Computed values

Formula; Symmetry; Case; Method; Mean outward relaxation of the nearest neighbours around the defect [angstrom]; Maximum host-atom displacement Δr_max [angstrom]
hexagonal CaHfCu4Al2; #187; neutral Hf monovacancy (V_Hf), 32-site supercell; r2SCAN meta-GGA; -0.094; 0.692
tetragonal YAuBi2; #123; neutral Au monovacancy (V_Au), 32-site supercell; r2SCAN meta-GGA; -0.013; 0.292
MnCl4; P2/c; neutral Cl vacancy (1-fold site), 30-atom cell; r2SCAN+rVV10; 0.255; 0.299
cubic ordered W0.875Mo0.125; #229; neutral Mo monovacancy (V_Mo), 32-site supercell; r2SCAN meta-GGA; -0.023; 0.028
tetragonal AgCuHgGeSe4; #82; neutral Ge monovacancy (V_Ge), 32-site supercell; r2SCAN meta-GGA; -0.195; 0.623
tetragonal ordered Hf0.2Ti0.8C; #87; neutral C monovacancy (V_C) (next to 1 Hf and 5 Ti), 40-site supercell; r2SCAN meta-GGA; 0.102; 0.125
Hf6NO; R-3; neutral Hf vacancy, 32-atom cell; r2SCAN meta-GGA; 0.035; 0.096
orthorhombic RuNiAl12; #38; neutral Al monovacancy (V_Al) (next to 10 Al and 1 Ru), 42-site supercell; r2SCAN meta-GGA; -0.115; 0.393